Calculated properties

Zr-Ru-Pd compound Zr₄Ru₃Pd (Pmmm, #47); r²SCAN; mean Bader basin volume (Zr) 13.4 Å³; mean Bader basin volume (Ru) 22.0 Å³; mean Bader basin volume (Pd) 21.2 Å³
Ti-Tc-Rh-Sn compound TiTcRhSn (F4̄3m, #216); r²SCAN; mean Bader basin volume (Ti) 9.6 Å³; mean Bader basin volume (Tc) 18.2 Å³; mean Bader basin volume (Rh) 18.5 Å³; mean Bader basin volume (Sn) 16.0 Å³
cesium strontium calcium bromide (Cs₄SrCa₃Br₁₂) (Im3̄m, #229); r2SCAN+rVV10; mean Bader basin volume (Cs) 42.7 Å³; mean Bader basin volume (Sr) 18.0 Å³; mean Bader basin volume (Ca) 13.2 Å³; mean Bader basin volume (Br) 43.1 Å³
Cs₃O(NO₂) (I4cm, #108); r²SCAN; mean Bader basin volume (Cs) 37.4 Å³; mean Bader basin volume (N) 13.7 Å³; mean Bader basin volume (O) 18.3 Å³
calcium cobalt nickel arsenide (Ca₂CoNi₃As₄) (P4̄m2, #115); r²SCAN; mean Bader basin volume (Ca) 12.9 Å³; mean Bader basin volume (Co) 13.7 Å³; mean Bader basin volume (Ni) 13.8 Å³; mean Bader basin volume (As) 20.3 Å³
Ba9Bi3N2 (P-3m1); r2SCAN+rVV10; mean Bader basin volume (Ba) 31.3 Å³; mean Bader basin volume (Bi) 59.5 Å³; mean Bader basin volume (N) 18.2 Å³
Zn3Sn (P-1); r²SCAN; mean Bader basin volume (Zn) 16.6 Å³; mean Bader basin volume (Sn) 27.4 Å³
Sc-Zr-Fe compound Sc₂Zr₃Fe₂ (C2/m, #12); r²SCAN; mean Bader basin volume (Sc) 13.5 Å³; mean Bader basin volume (Zr) 20.9 Å³; mean Bader basin volume (Fe) 24.7 Å³
C₃₀H₂₈CuN₈O₆S₂ (P1̄, #2); r2SCAN+rVV10; mean Bader basin volume (Cu) 9.4 Å³; mean Bader basin volume (C) 10.0 Å³; mean Bader basin volume (O) 17.1 Å³; mean Bader basin volume (N) 12.3 Å³; mean Bader basin volume (H) 6.1 Å³; mean Bader basin volume (S) 33.7 Å³
Sc-Co-Ga compound ScCoGa₃ (Pm3̄m, #221); r²SCAN; mean Bader basin volume (Sc) 10.8 Å³; mean Bader basin volume (Co) 14.1 Å³; mean Bader basin volume (Ga) 16.7 Å³
La-Zr-Pd-Al compound LaZrPd₄Al₂ (P6̄m2, #187); r²SCAN; mean Bader basin volume (La) 22.1 Å³; mean Bader basin volume (Zr) 14.2 Å³; mean Bader basin volume (Pd) 23.6 Å³; mean Bader basin volume (Al) 10.0 Å³
Mg-Hf-Zn compound MgHfZn₃ (Cmcm, #63); r²SCAN; mean Bader basin volume (Mg) 7.1 Å³; mean Bader basin volume (Hf) 15.8 Å³; mean Bader basin volume (Zn) 20.6 Å³
strontium nickel rhodium oxide (Sr₂NiRhO₅) (Cc, #9); r2SCAN+U; mean Bader basin volume (Sr) 15.5 Å³; mean Bader basin volume (Ni) 10.1 Å³; mean Bader basin volume (Rh) 12.0 Å³; mean Bader basin volume (O) 12.7 Å³
rubidium silver chloride (Rb₂Ag₃Cl₅) (C2/m, #12); r2SCAN+rVV10; mean Bader basin volume (Rb) 26.5 Å³; mean Bader basin volume (Ag) 19.5 Å³; mean Bader basin volume (Cl) 29.2 Å³
Hf-Ir-Zn compound Hf₂Ir₃Zn₂ (C2/m, #12); r²SCAN; mean Bader basin volume (Hf) 12.3 Å³; mean Bader basin volume (Ir) 21.3 Å³; mean Bader basin volume (Zn) 12.9 Å³
Sr-Mg compound Sr₄Mg (I4/m, #87); r²SCAN; mean Bader basin volume (Sr) 42.5 Å³; mean Bader basin volume (Mg) 75.2 Å³
Ba-Ca-Ag compound Ba₂CaAg (Cmcm, #63); r²SCAN; mean Bader basin volume (Ba) 41.6 Å³; mean Bader basin volume (Ca) 42.3 Å³; mean Bader basin volume (Ag) 53.5 Å³
barium indium nitride (Ba₃InN) (C2/m, #12); r2SCAN+rVV10; mean Bader basin volume (Ba) 31.8 Å³; mean Bader basin volume (In) 62.7 Å³; mean Bader basin volume (N) 18.0 Å³
SrNiCuSi2 (I-4m2); r²SCAN; mean Bader basin volume (Sr) 16.8 Å³; mean Bader basin volume (Ni) 15.2 Å³; mean Bader basin volume (Cu) 14.8 Å³; mean Bader basin volume (Si) 18.6 Å³
gold molybdenum selenide (AuMo₆Se₆) (C2/m, #12); r2SCAN+rVV10; mean Bader basin volume (Au) 23.1 Å³; mean Bader basin volume (Mo) 14.5 Å³; mean Bader basin volume (Se) 28.6 Å³
Rb2NaFeF6 (Fm-3m); r2SCAN+U; mean Bader basin volume (Rb) 23.5 Å³; mean Bader basin volume (Na) 7.8 Å³; mean Bader basin volume (Fe) 7.1 Å³; mean Bader basin volume (F) 14.8 Å³
barium uranium arsenide (Ba₂UAs₃) (C2/m, #12); r2SCAN+rVV10; mean Bader basin volume (Ba) 28.7 Å³; mean Bader basin volume (U) 22.2 Å³; mean Bader basin volume (As) 36.7 Å³
GaPO₄·H₂O (C2/c, #15); r²SCAN; mean Bader basin volume (Ga) 6.9 Å³; mean Bader basin volume (H) 1.4 Å³; mean Bader basin volume (P) 2.7 Å³; mean Bader basin volume (O) 14.2 Å³
Ce₂CdN₂Te₂ (P4₂/nmc, #137); r²SCAN; mean Bader basin volume (Ce) 18.5 Å³; mean Bader basin volume (Cd) 23.1 Å³; mean Bader basin volume (N) 13.3 Å³; mean Bader basin volume (Te) 39.3 Å³